According to binary-encounter-Bethe (BEB) theory on Hartree-Fock orbitals with an ωB97M-V threshold, gaseous CoCp (name: (cyclopentadienyl)cobalt) (remark: not checked against measurements) has a total electron impact ionisation cross-section at 10 eV of 1.09 Å² and a total electron impact ionisation cross-section at 12 eV of 1.94 Å².
At the binary-encounter-Bethe (BEB) theory on G0W0 levels//ωB97X-D3(BJ) level, gaseous Rh(hfac) (name: (hexafluoroacetylacetonato)rhodium) (remark: not checked against measurements; a ground state's spin is unsure) shows a total electron impact ionisation cross-section at 10 eV of 0.208 Å², a total electron impact ionisation cross-section at 12 eV of 1.06 Å², a total electron impact ionisation cross-section at 15 eV of 2.67 Å², a total electron impact ionisation cross-section at 20 eV of 6.58 Å², a total electron impact ionisation cross-section at 30 eV of 13.8 Å² and a total electron impact ionisation cross-section at 50 eV of 21.3 Å².
According to binary-encounter-Bethe (BEB) theory on G0W0 levels//ωB97X-D3(BJ), gaseous Si(OH)(OMe)2 (name: hydroxodimethoxosilicon) (remark: not checked against measurements) has a total electron impact ionisation cross-section at 10 eV of 0.198 Å², a total electron impact ionisation cross-section at 12 eV of 0.491 Å², a total electron impact ionisation cross-section at 15 eV of 1.69 Å², a total electron impact ionisation cross-section at 20 eV of 4.55 Å², a total electron impact ionisation cross-section at 30 eV of 9.09 Å² and a total electron impact ionisation cross-section at 50 eV of 13.2 Å².
At the binary-encounter-Bethe (BEB) theory on G0W0 levels//ωB97X-D3(BJ) level, gaseous Mo(NtBu)F2 (name: (tert-butylimido)difluoromolybdenum) (remark: not checked against measurements) shows a total electron impact ionisation cross-section at 10 eV of 0.151 Å², a total electron impact ionisation cross-section at 12 eV of 0.637 Å², a total electron impact ionisation cross-section at 15 eV of 2.14 Å², a total electron impact ionisation cross-section at 20 eV of 6.47 Å², a total electron impact ionisation cross-section at 30 eV of 12.9 Å² and a total electron impact ionisation cross-section at 50 eV of 18.6 Å².
According to binary-encounter-Bethe (BEB) theory on G0W0 levels//ωB97X-D3(BJ), gaseous Zn(acac)2 (name: bis(acetylacetonato)zinc) (remark: not checked against measurements) has a total electron impact ionisation cross-section at 10 eV of 0.443 Å², a total electron impact ionisation cross-section at 12 eV of 1.46 Å², a total electron impact ionisation cross-section at 15 eV of 3.98 Å², a total electron impact ionisation cross-section at 20 eV of 10.4 Å², a total electron impact ionisation cross-section at 30 eV of 20.4 Å² and a total electron impact ionisation cross-section at 50 eV of 29.7 Å².
According to binary-encounter-Bethe (BEB) theory on G0W0 levels//ωB97X-D3(BJ), gaseous GaCl2(Me-amd) (name: dichloro(N,N'-dimethylacetamidinato)gallium) (remark: not checked against measurements) has a total electron impact ionisation cross-section at 10 eV of 0.151 Å², a total electron impact ionisation cross-section at 12 eV of 0.880 Å², a total electron impact ionisation cross-section at 15 eV of 3.49 Å², a total electron impact ionisation cross-section at 20 eV of 8.90 Å², a total electron impact ionisation cross-section at 30 eV of 16.6 Å² and a total electron impact ionisation cross-section at 50 eV of 22.9 Å².
According to binary-encounter-Bethe (BEB) theory on G0W0 levels//ωB97X-D3(BJ), gaseous RuBr (name: ruthenium monobromide) (remark: not checked against measurements) has a total electron impact ionisation cross-section at 10 eV of 0.555 Å², a total electron impact ionisation cross-section at 12 eV of 1.92 Å², a total electron impact ionisation cross-section at 15 eV of 4.08 Å², a total electron impact ionisation cross-section at 20 eV of 6.75 Å², a total electron impact ionisation cross-section at 30 eV of 9.79 Å² and a total electron impact ionisation cross-section at 50 eV of 11.7 Å².
According to binary-encounter-Bethe (BEB) theory on Hartree-Fock orbitals with an ωB97M-V threshold, gaseous Cu(hfac) (name: (hexafluoroacetylacetonato)copper) (remark: not checked against measurements; its ionization threshold is unsure) has a total electron impact ionisation cross-section at 10 eV of 0.0320 Å².
At the binary-encounter-Bethe (BEB) theory on G0W0 levels//ωB97X-D3(BJ) level, gaseous ScCl2(SMe) (name: dichloro(methanethiolato)scandium) (remark: not checked against measurements) shows a total electron impact ionisation cross-section at 10 eV of 0.0544 Å², a total electron impact ionisation cross-section at 12 eV of 0.686 Å², a total electron impact ionisation cross-section at 15 eV of 3.29 Å², a total electron impact ionisation cross-section at 20 eV of 7.61 Å², a total electron impact ionisation cross-section at 30 eV of 13.1 Å² and a total electron impact ionisation cross-section at 50 eV of 17.0 Å².
According to binary-encounter-Bethe (BEB) theory on G0W0 levels//ωB97X-D3(BJ), gaseous CBr2I2 (name: dibromodiiodomethane) (remark: not checked against measurements) has a total electron impact ionisation cross-section at 10 eV of 0.161 Å², a total electron impact ionisation cross-section at 12 eV of 2.10 Å², a total electron impact ionisation cross-section at 15 eV of 5.88 Å², a total electron impact ionisation cross-section at 20 eV of 11.3 Å², a total electron impact ionisation cross-section at 30 eV of 17.6 Å² and a total electron impact ionisation cross-section at 50 eV of 21.3 Å².
According to binary-encounter-Bethe (BEB) theory on G0W0 levels//ωB97X-D3(BJ), gaseous P(iPr)Cl2 (name: dichloro(isopropyl)phosphine) (remark: not checked against measurements) has a total electron impact ionisation cross-section at 10 eV of 0.0714 Å², a total electron impact ionisation cross-section at 12 eV of 0.519 Å², a total electron impact ionisation cross-section at 15 eV of 2.64 Å², a total electron impact ionisation cross-section at 20 eV of 7.20 Å², a total electron impact ionisation cross-section at 30 eV of 13.5 Å² and a total electron impact ionisation cross-section at 50 eV of 18.4 Å².
According to binary-encounter-Bethe (BEB) theory on G0W0 levels//ωB97X-D3(BJ), gaseous ZnF (name: zinc monofluoride) (remark: not checked against measurements) has a total electron impact ionisation cross-section at 10 eV of 0.0538 Å², a total electron impact ionisation cross-section at 12 eV of 0.224 Å², a total electron impact ionisation cross-section at 15 eV of 0.624 Å², a total electron impact ionisation cross-section at 20 eV of 1.43 Å², a total electron impact ionisation cross-section at 30 eV of 2.70 Å² and a total electron impact ionisation cross-section at 50 eV of 3.92 Å².